When hexagonal Re₂C in No. 194 is calculated with PBE, the formation energy is -0.07 eV per atom.